Computed values

crystal, space group, system, theory, remark, "electron capture cross-section σn at 300 K via direct multiphonon emission, defect charge q = +1 before capture [cm²]"
3C-SiC, F-43m, "Mn on Si's site, net spin 2 μB at charge +1 and 3 μB at charge 0", HISS + one-dimensional multiphonon theory with HSE06 coupling, "from an extrapolated curve; other routes probably dominate; such values missed their lab check badly, and real capture can be far faster", 1.4e-19